migration of Ru along a Σ3 [1-10](112) symmetric tilt grain boundary in fcc-Rh | r2SCAN meta-GGA (remark: this method missed its lab check; not relaxed in its magnetic state) | segregation energy from the energetically most favorable site in bulk rhodium (negative if exothermic): -0.02 eV